DFT results

Compound; Symmetry; Functional; Volume per atom [Å3/atom]
hexagonal tantalum cobalt beryllium phosphide Ta3Co3BeP2; P-62m; r2SCAN; 12.3